Calculated properties

With HSE06 (partly with r2SCAN force constants) + T-matrix and Boltzmann transport, we obtain for C-site Ru (Ru$_\text{C}$) in beta-SiC (uncharged) (remark: the same calculation in r2SCAN missed its lab check; may not be converged in the phonon mesh; rough, as it's largely extrapolated to long waves; from a small supercell, whose images affect the defect strongly) a k$_L$ (300 K, defect conc. 1e21 cm⁻³) of 60.0 W m-1 K-1. Calculations on Al-site Mn (Mn$_\text{Al}$) in AlN (neutral charge state, spin moment 4 μ$_B$, defect density 1×10²⁰ cm⁻³, orientationally averaged) with r2SCAN + T-matrix and Boltzmann transport (remark: this method missed its lab check; leaves out scattering by the defect's spin or reorientation) yield a LTC at 300 K with the defect modelled solely by its mass difference ΔM of 232 W m-1 K-1 and a LTC at 300 K with the defect modelled solely by changes in interatomic force constants of 190 W m-1 K-1.